Simulation summary

[HISS] tetragonal Ga3B4P7 (space group I-4m2), Al substituting for B (site 1 of 2), Al doping level: 25%: calculated largest energy gap near the Fermi level = 1.411 eV, calculated energy of the lowest unoccupied state relative to the highest occupied state = 1.411 eV